First-principles data

Task: estimate the DFT (PBEsol) result for Au2PdIn (space group I4/mmm).
Answer: resistivity at 300 K 8.7 μΩ cm